Computed values

- Sr₂TiGeO₆ (space group P4/mmm): r²SCAN (remark: without LO-TO splitting) highest-frequency Γ mode without LO–TO splitting 798 1/cm
- Ba(N3)Cl (space group P21/m): r2SCAN+rVV10 (remark: without LO-TO splitting) highest-frequency Γ mode without LO–TO splitting 2143 1/cm